First-principles data

Crystal  Symmetry  Functional  Remark  Result  experiment
orthorhombic Ba₄Te₃Se  Cmmm  r2SCAN and r2SCAN+rVV10  -  high-frequency dielectric constant 5.26; ionic dielectric constant ε_ion 6.45; refractive index (RI) 2.29; birefringence 0.002; R (below Eg) 0.154; optical polarizability 46.3 Å³ per formula unit  -
orthorhombic HfGeS₄  Cmc2₁  hybrid DFT (HSE06)  -  high-frequency dielectric constant 6.54; refractive index (RI) 2.56; birefringence 0.489; R (below Eg) 0.192; optical polarizability 20.1 Å³ per formula unit  -
monoclinic C₁₂H₆KN₄O₂S  P2₁/m  r2SCAN+rVV10 and HSE06  has imaginary modes  high-frequency dielectric constant 3.11; ionic dielectric constant ε_ion 0.96; refractive index (RI) 1.76; birefringence 0.397; R (below Eg) 0.076; optical polarizability 28.0 Å³ per formula unit  -
TaO(PO4)  Cc  DFT (r2SCAN)  -  high-frequency dielectric constant 3.68; ionic dielectric constant ε_ion 50.8; refractive index (RI) 1.92; birefringence 0.282; R (below Eg) 0.099; optical polarizability 10.0 Å³ per formula unit  -
rhombohedral Sr₂BiIrO₆  R3̄  hybrid DFT (HSE06)  -  high-frequency dielectric constant 7.92; refractive index (RI) 2.81; birefringence 0.054; R (below Eg) 0.226; optical polarizability 23.8 Å³ per formula unit  -
orthorhombic Ag₃NbTe₂S₂  Cmm2  hybrid DFT (HSE06)  -  high-frequency dielectric constant 5.69; refractive index (RI) 2.39; birefringence 0.162; R (below Eg) 0.168; optical polarizability 33.9 Å³ per formula unit  -
tetragonal SrGeO₄H₂  I4̄2d  DFT (r2SCAN)  has imaginary modes  high-frequency dielectric constant 2.93; refractive index (RI) 1.71; birefringence 0.041; R (below Eg) 0.069; optical polarizability 8.44 Å³ per formula unit; largest ωLO among the polar modes 1419 cm^-1  -
orthorhombic KB₃H₈  Cmcm  hybrid DFT (HSE06)  -  high-frequency dielectric constant 2.50; refractive index (RI) 1.58; birefringence 0.081; R (below Eg) 0.051; optical polarizability 9.24 Å³ per formula unit  -
triclinic Sc₂V₂O₇  P1̄  r2SCAN+U and HSE06  -  high-frequency dielectric constant 4.74; ionic dielectric constant ε_ion 16.3; refractive index (RI) 2.18; birefringence 0.362; R (below Eg) 0.137; optical polarizability 18.6 Å³ per formula unit  -
trigonal W₂MoSe₆  P3m1  hybrid DFT (HSE06)  -  high-frequency dielectric constant 11.2; refractive index (RI) 3.34; birefringence 1.425; R (below Eg) 0.291; optical polarizability 35.3 Å³ per formula unit  -
rhabdophane-type NdPO₄  -  hybrid DFT (HSE06)  -  high-frequency dielectric constant 2.68; refractive index (RI) 1.64; birefringence 0.094; R (below Eg) 0.058; optical polarizability 7.99 Å³ per formula unit  NdPO4 (monazite, P21/c): refractive index 1.86 (at 589 nm, greatest principal value, natural mineral)
orthorhombic KCu₂NbS₄  Ama2  DFT (r2SCAN)  -  high-frequency dielectric constant 5.01; ionic dielectric constant ε_ion 5.34; refractive index (RI) 2.24; birefringence 0.285; R (below Eg) 0.146; optical polarizability 25.8 Å³ per formula unit  -
Zn2Mo3O8  P63mc  r2SCAN+U  -  high-frequency dielectric constant 6.17; ionic dielectric constant ε_ion 7.22; refractive index (RI) 2.48; birefringence 0.552; R (below Eg) 0.181; optical polarizability 21.6 Å³ per formula unit  -
hexagonal Y₃CuGeSe₇  P6₃  hybrid DFT (HSE06)  -  high-frequency dielectric constant 7.89; refractive index (RI) 2.81; birefringence 0.013; R (below Eg) 0.226; optical polarizability 46.9 Å³ per formula unit  -
monoclinic DyNbO₄  C2/c  hybrid DFT (HSE06)  -  high-frequency dielectric constant 4.27; refractive index (RI) 2.07; birefringence 0.103; R (below Eg) 0.121; optical polarizability 9.16 Å³ per formula unit  -
cubic La₃YO₆  Ia3̄  hybrid DFT (HSE06)  -  high-frequency dielectric constant 3.69; refractive index (RI) 1.92; birefringence 0.000; R (below Eg) 0.099; optical polarizability 19.8 Å³ per formula unit  -